{"formula": "low-density amorphous InGaZnO₄ (4.75 g/cm³)", "case": "In atom (bonded to 5 O; 2.75 Å from the defect) at an O vacancy holding two H (charge +2; as one H on metal and a hydroxyl; the missing O was bonded to 1 Ga and 2 Zn; nearest metals Ga at 1.8 Å, Zn at 2.5 Å, Zn at 2.8 Å, In at 3.1 Å and Ga at 3.7 Å)", "xc": "LAK on r2SCAN geometries", "remark": "such values missed their lab check, which had only other elements; a learned potential made the glass", "¹¹⁵In quadrupolar coupling constant C_Q [MHz]": 194}